| Formula | Symmetry | Functional | Magnetic moment on the silver atom [μ_B] |
|---|---|---|---|
| Sr$_4$Ag | #221 | r²SCAN | -0.04 |